{"formula": "orthorhombic MgO8V4", "sg": "Imm2", "xc": "DFT-HSE06", "magnetic moment per atom [Bohr magnetons per atom]": 0.00}
{"formula": "rhombohedral Ga3S6Sc", "sg": "R3", "xc": "DFT-r2SCAN", "magnetic moment per atom [Bohr magnetons per atom]": 0.00}
{"formula": "cubic GaSc", "sg": "Pm-3m", "xc": "DFT-r2SCAN", "magnetic moment per atom [Bohr magnetons per atom]": 0.00}
{"formula": "CaFe2O4-type BaGd2O4", "xc": "DFT-r2SCAN", "magnetic moment per atom [Bohr magnetons per atom]": 0.00}
{"formula": "hexagonal N2SnY3", "sg": "P63/mmc", "xc": "DFT-r2SCAN", "magnetic moment per atom [Bohr magnetons per atom]": 0.00}
{"formula": "orthorhombic CoSc2Th", "sg": "Pnma", "xc": "r2SCAN+rVV10", "magnetic moment per atom [Bohr magnetons per atom]": 0.00}
{"formula": "triclinic Ca2Mo3O8", "sg": "P-1", "xc": "r2SCAN+U", "remark": "the magnetic order is undecided", "magnetic moment per atom [Bohr magnetons per atom]": 0.15}
{"formula": "monoclinic Ba7CaO32Sn12", "sg": "Cm", "xc": "r2SCANh", "magnetic moment per atom [Bohr magnetons per atom]": 0.00}
{"formula": "triclinic Ba8Nb7O28W", "sg": "P1", "xc": "DFT-r2SCAN", "remark": "the magnetic order is undecided", "magnetic moment per atom [Bohr magnetons per atom]": 0.02}
{"formula": "orthorhombic Mn5Ti4V3", "sg": "Amm2", "xc": "DFT-r2SCAN", "magnetic moment per atom [Bohr magnetons per atom]": 0.34}
{"formula": "orthorhombic B4CrY", "sg": "Pbam", "xc": "DFT-PBEsol", "magnetic moment per atom [Bohr magnetons per atom]": 0.00}
{"formula": "monoclinic Cu7Pt3", "sg": "C2/m", "xc": "DFT-r2SCAN", "magnetic moment per atom [Bohr magnetons per atom]": 0.00}
{"formula": "orthorhombic AgAuSe", "sg": "Cmcm", "xc": "DFT-r2SCAN", "magnetic moment per atom [Bohr magnetons per atom]": 0.00}
{"formula": "Cu16Cd8TiSn7Te32", "sg": "I-42m", "xc": "r2SCAN+rVV10", "magnetic moment per atom [Bohr magnetons per atom]": 0.00}
{"formula": "orthorhombic BaKO4P", "sg": "Pnma", "xc": "r2SCAN+rVV10", "magnetic moment per atom [Bohr magnetons per atom]": 0.00}
{"formula": "tetragonal Hg3MgS4", "sg": "I-42m", "xc": "r2SCAN+rVV10", "magnetic moment per atom [Bohr magnetons per atom]": 0.00}
{"formula": "AgCdZnGaS4", "sg": "I-4", "xc": "r2SCAN+rVV10", "magnetic moment per atom [Bohr magnetons per atom]": 0.00}
{"formula": "rhombohedral As2Ge3Se6", "sg": "R-3m", "xc": "optB86b-vdW", "magnetic moment per atom [Bohr magnetons per atom]": 0.00}
{"formula": "cubic NZn3Zr3", "sg": "Fd-3m", "xc": "DFT-r2SCAN", "magnetic moment per atom [Bohr magnetons per atom]": 0.00}
{"formula": "Ta2PdSe5", "sg": "Cmcm", "xc": "r2SCAN+rVV10", "magnetic moment per atom [Bohr magnetons per atom]": 0.00}
{"formula": "orthorhombic HfSnTe4", "sg": "Cmc21", "xc": "r2SCAN+rVV10", "magnetic moment per atom [Bohr magnetons per atom]": 0.00}
{"formula": "Hf3Co8Cu", "sg": "R3m", "xc": "DFT-r2SCAN", "magnetic moment per atom [Bohr magnetons per atom]": 0.82}
{"formula": "orthorhombic As3In5Se3", "sg": "Pmm2", "xc": "r2SCAN+rVV10", "magnetic moment per atom [Bohr magnetons per atom]": 0.00}
{"formula": "monoclinic Hg3SeTe2", "sg": "Cc", "xc": "DFT-r2SCAN", "magnetic moment per atom [Bohr magnetons per atom]": 0.00}
{"formula": "Y5ThN6", "sg": "C2/m", "xc": "DFT-r2SCAN", "magnetic moment per atom [Bohr magnetons per atom]": 0.00}
{"formula": "tetragonal AgAs2Pd7", "sg": "I4/mmm", "xc": "DFT-r2SCAN", "magnetic moment per atom [Bohr magnetons per atom]": 0.00}
{"formula": "orthorhombic Nb2PdSn", "sg": "Immm", "xc": "DFT-r2SCAN", "magnetic moment per atom [Bohr magnetons per atom]": 0.00}
{"formula": "triclinic Cu16Mo7O32Ru", "sg": "P1", "xc": "DFT-r2SCAN", "magnetic moment per atom [Bohr magnetons per atom]": 0.00}
{"formula": "cubic Ga3O6V", "sg": "Ia-3", "xc": "r2SCAN+U", "magnetic moment per atom [Bohr magnetons per atom]": 0.00}
{"formula": "Rh4Cu", "sg": "R-3m", "xc": "DFT-r2SCAN", "magnetic moment per atom [Bohr magnetons per atom]": 0.00}
{"formula": "monoclinic As2Se6Te", "sg": "C2/m", "xc": "vdW-DF3-opt2", "magnetic moment per atom [Bohr magnetons per atom]": 0.00}
{"formula": "rhombohedral ScSe2Y", "sg": "R3m", "xc": "r2SCANh", "magnetic moment per atom [Bohr magnetons per atom]": 0.00}